With PBEsol on HSE06 geometries, we obtain for a Ca_Hf-W_Hf pair in monoclinic hafnia (charge +1, spin 1/2, about C1 symmetry, nucleus: Hf with 7 O at 2.04 to 2.20 Å, 2.09 Å from the atom with the most spin) (remark: this charge is never the stable one) a Voronoi spin population of the atom of -0.014 electrons.

With HSE06, we obtain for a Ga_Si-O_C pair in 4H-silicon carbide (4H polytype, charge 0, spin 1/2, on the hexagonal site of Si and the quasi-cubic site of C, about C1 symmetry, nucleus: Si with 4 C at 1.88 to 1.89 Å, 2.9 Å from the atom with the most spin) a Voronoi spin population of the atom of 0.029 electrons, a s contribution to the site's PAW-sphere spin magnetisation of 0.003 electrons, a net p-electron spin within the atom's projector augmented-wave sphere of 0.002 electrons and an atomic d spin population ρ_d (PAW sphere) of 0.007 electrons.